Calculated properties

We ran PBE0@PBE on AlBP2 in Pm (+1% uniaxial strain along [001]) and found that its calculated band gap is 1.95 eV.
When VNbTiN3 in Imm2 (+3.38% shear strain between [100] and [001]) is calculated with GGA-PBEsol, the calculated band gap is 0.00 eV.
We ran HSE06@PBE on GaB5N4P2 in Amm2 (at 3 GPa) and found that its calculated band gap is 1.16 eV.
We ran GGA-PBEsol on CoCrGe2 in P21 and found that its calculated band gap is 0.00 eV.
When Co4ZrSc in F-43m is calculated with WC, the calculated band gap is 0.00 eV.
We ran HSE03 on PbBeAs2 in R3m and found that its calculated band gap is 0.00 eV.
We ran HSE06@PBE on WZrO5 in Pm (-4.5% biaxial strain in the (100) plane) and found that its calculated band gap is 3.92 eV.
We ran HSE06@PBE on ZnSiN2 in R3m and found that its calculated band gap is 2.06 eV.
We ran GGA-PBE on gamma′-PdFe3N (+2.4% biaxial strain in the (001) plane, other dimensions held) and found that its calculated band gap is 0.00 eV.
In the lab, unstrained MoB2 (hexagonal, P6/mmm) shows a band gap of 0 eV (metallic, no gap). When MoB2 in P6_3/mmc (+4.5% biaxial strain in the (11-20) plane) is calculated with GGA-PBE, the calculated band gap is 0.00 eV.
When Sn2KCsCl6 in P4/mmm is calculated with GGA-PBEsol, the calculated band gap is 0.53 eV.
When a two-dimensional (2D) nanosheet of BiSb3Se3Te3 (+1.2% biaxial strain in its plane) is calculated with HSE06@PBE, the calculated band gap is 0.94 eV.